With GGA-PBEsol, we obtain for Y2TiAlC [P4/mmm, tetragonal] a shear sound speed (polycrystalline) of 4.069 km s⁻¹ and a Debye temperature derived from elastic moduli of 496.3 K.
Calculations on B4N2AsP [Pm, monoclinic] with MACE-MPA-0 (machine-learned potential) yield a shear sound speed (polycrystalline) of 4.980 km s⁻¹ and a Debye temperature derived from elastic moduli of 783.8 K.
With GGA-PBEsol, we obtain for Mg4CdZnO6 [Pm, monoclinic] a shear sound speed (polycrystalline) of 2.866 km s⁻¹ and a Debye temperature derived from elastic moduli of 387.3 K.
Calculations on RbNaAg4Au2S4 [C2/m, monoclinic] with GGA-PBEsol yield a shear sound speed (polycrystalline) of 1.113 km s⁻¹ and a Debye temperature derived from elastic moduli of 125.7 K.
With BEEF-vdW, we obtain for LaY3O [P4/mmm] a shear sound speed (polycrystalline) of 2.370 km s⁻¹ and a Debye temperature derived from elastic moduli of 266.1 K.
Calculations on In4AsPSb2 [Cm] with BEEF-vdW yield a shear sound speed (polycrystalline) of 2.049 km s⁻¹ and a Debye temperature derived from elastic moduli of 212.4 K.
With GGA-PBEsol, we obtain for Ba2SrCa3As6 [R32] a shear sound speed (polycrystalline) of 2.398 km s⁻¹ and a Debye temperature derived from elastic moduli of 256.7 K.
With GGA-PBEsol, we obtain for KNaAu2S2 [Amm2] a shear sound speed (polycrystalline) of 1.067 km s⁻¹ and a Debye temperature derived from elastic moduli of 121.5 K.
With HSE, we obtain for Pt2Ag3Au3 [Fmmm] a shear sound speed (polycrystalline) of 1.605 km s⁻¹ and a Debye temperature derived from elastic moduli of 210.2 K.
Calculations on MoFe2ScN [P4/mmm, tetragonal] with GGA-PBEsol (remark: not the ground state) yield a shear sound speed (polycrystalline) of 3.143 km s⁻¹ and a Debye temperature derived from elastic moduli of 455.7 K.
Calculations on Co2Ag3 [R-3m, rhombohedral] with GGA-PBEsol yield a shear sound speed (polycrystalline) of 2.271 km s⁻¹ and a Debye temperature derived from elastic moduli of 312.5 K.
With HSE, we obtain for B2NP [P-4m2, tetragonal] a shear sound speed (polycrystalline) of 8.345 km s⁻¹ and a Debye temperature derived from elastic moduli of 1337 K.
With PET-OMat-S (machine-learned potential), we obtain for NbRhCo3Ni [R3m, rhombohedral] a shear sound speed (polycrystalline) of 3.115 km s⁻¹ and a Debye temperature derived from elastic moduli of 447.5 K.
With PET-OMat-S (machine-learned potential), we obtain for Ba3SrCa4Sb4 [Amm2, orthorhombic] a shear sound speed (polycrystalline) of 2.152 km s⁻¹ and a Debye temperature derived from elastic moduli of 211.9 K.
With HSE, we obtain for PbSi5 [C2/m, monoclinic] a shear sound speed (polycrystalline) of 3.566 km s⁻¹ and a Debye temperature derived from elastic moduli of 414.6 K.
With GGA-PBEsol, we obtain for CrCo8 [I4/mmm, tetragonal] (remark: doubtful) a shear sound speed (polycrystalline) of 3.690 km s⁻¹ and a Debye temperature derived from elastic moduli of 560.6 K.
Calculations on TaNbMo [I4/mmm] with SevenNet-0 (machine-learned potential) yield a shear sound speed (polycrystalline) of 1.407 km s⁻¹ and a Debye temperature derived from elastic moduli of 183.9 K.
With r²SCAN, we obtain for AlVO4 [Cmcm, orthorhombic] a shear sound speed (polycrystalline) of 4.542 km s⁻¹ and a Debye temperature derived from elastic moduli of 679.3 K.
With PET-OMAD-S (machine-learned potential), we obtain for HfZr3In2 [P-3m1, trigonal] a shear sound speed (polycrystalline) of 2.299 km s⁻¹ and a Debye temperature derived from elastic moduli of 275.1 K.
With GGA-PBEsol, we obtain for Mn6SiGe2 [P-62m, hexagonal] a shear sound speed (polycrystalline) of 2.785 km s⁻¹ and a Debye temperature derived from elastic moduli of 394.5 K.
With SevenNet-l3i5 (machine-learned potential), we obtain for Ca3Al2GaSi2NbO14 [C2] a shear sound speed (polycrystalline) of 3.264 km s⁻¹ and a Debye temperature derived from elastic moduli of 469.9 K.
Calculations on Fr2AgBiBr2Cl4 [I4/mmm, tetragonal] with GGA-PBEsol yield a shear sound speed (polycrystalline) of 1.336 km s⁻¹ and a Debye temperature derived from elastic moduli of 140.4 K.
Calculations on Cu2CrInO4 [C2/m] with r²SCAN (remark: not the ground state) yield a shear sound speed (polycrystalline) of 2.843 km s⁻¹ and a Debye temperature derived from elastic moduli of 413.1 K.
Calculations on Cs3RbSr2Ca2As4 [Fmm2, orthorhombic] with SevenNet-l3i5 (machine-learned potential) yield a shear sound speed (polycrystalline) of 1.210 km s⁻¹ and a Debye temperature derived from elastic moduli of 118.2 K.
Calculations on KNa7Se4 [P-43m] with PET-OMAD-S (machine-learned potential) yield a shear sound speed (polycrystalline) of 2.091 km s⁻¹ and a Debye temperature derived from elastic moduli of 230.3 K.
Calculations on Mo2Pd5Ir [Amm2, orthorhombic] with PET-OMAD-S (machine-learned potential) yield a shear sound speed (polycrystalline) of 2.627 km s⁻¹ and a Debye temperature derived from elastic moduli of 359.8 K.
With SevenNet-l3i5 (machine-learned potential), we obtain for W4Nb3Mo [Cm, monoclinic] a shear sound speed (polycrystalline) of 2.091 km s⁻¹ and a Debye temperature derived from elastic moduli of 274.7 K.
With GGA-PBEsol, we obtain for VSn3O8 [Immm, orthorhombic] a shear sound speed (polycrystalline) of 3.803 km s⁻¹ and a Debye temperature derived from elastic moduli of 559.2 K.
Calculations on Y4Pb7Ge [Cm, monoclinic] with GGA-PBEsol yield a shear sound speed (polycrystalline) of 1.846 km s⁻¹ and a Debye temperature derived from elastic moduli of 204.8 K.
With PET-OMat-S (machine-learned potential), we obtain for Cd4SeO3 [P-43m, cubic] a shear sound speed (polycrystalline) of 1.580 km s⁻¹ and a Debye temperature derived from elastic moduli of 197.4 K.
Calculations on Be2Zn2TeS3 [Pm, monoclinic] with SevenNet-l3i5+D3(BJ) (machine-learned potential) yield a shear sound speed (polycrystalline) of 2.845 km s⁻¹ and a Debye temperature derived from elastic moduli of 356.9 K.
With r²SCAN, we obtain for MgCdSeTe [I212121, orthorhombic] a shear sound speed (polycrystalline) of 1.804 km s⁻¹ and a Debye temperature derived from elastic moduli of 192.5 K.